DFT results

## MnHgC4N4S4 [P1], neutral C-on-N antisite, 28-atom cell
HSE06 results
theoretical widest DOS gap near the Fermi level E_F: 1.917 eV
theoretical HOMO-LUMO gap: 1.917 eV
net spin magnetisation per cell: 9 Bohr magnetons
largest single-site spin moment (m_max): 4.478 Bohr magnetons